1. trigonal AlScPt2Ga2 in P-3m1, no. 164, at the lattice parameters of MgScPt2Ga2: HSEsol density of states within about 0.2 eV of the Fermi level 0.320 states/eV per atom
2. orthorhombic Zn3SSeTe in Imm2, no. 44: MACE-MPA-0 (machine-learned potential) shear modulus (Hill average) 22.44 GPa, Young's modulus (Hill average) 58.88 GPa, Poisson's ratio (Hill average) 0.312, longitudinal speed of sound in a polycrystal 4.085 km/s, transverse speed of sound in a polycrystal 2.135 km/s, elastic Debye temperature 245.0 K